Formula; Space group; Method; Result
lead yttrium copper sulfide (PbYCuS3); Pnma, #62; r²SCAN shifted to the HSE06 gap; "long-wavelength refractive index 2.83; high-frequency dielectric constant 8.02; index of refraction at 589 nm 3.11; long-wavelength Δn 0.079; birefringence value (Δn) at λ = 589 nm 0.102; threshold energy for direct absorption of 1 per micrometer 2.65 eV"
BiRhTe; P213; r²SCAN; "avg. Bader charge (Bi) 0.48 e; avg. Bader charge (Rh) -0.36 e; avg. Bader charge (Te) -0.12 e"